Computed values

| Compound | Symmetry | Functional | Remark | E_form [eV/atom] |
|---|---|---|---|---|
| CsTlPb₂F₆ | #146 | PBEsol | - | -2.25 |
| In2GaAl2As5 | Cm | SCAN | doubtful: it includes the strain energy of another functional's geometry | -0.43 |
| wurtzite boron antimonide | - | PBE | - | 0.42 |
| Ga₂NCl | #187 | MACE-MPA-0 (machine-learned potential) | doubtful: it includes the strain energy of another functional's geometry | -0.37 |